| crystal | symmetry | theory | remark | energy of mixing ΔE_mix (reference states: Ti3Nb2Pd and Ti3Nb2Co, both in space group P4/mmm) [meV per atom] |
|---|---|---|---|---|
| Ti6Nb4CoPd | I4/mmm | LDA (VWN) | doubtful: it includes the strain energy of another functional's geometry | 16.48 |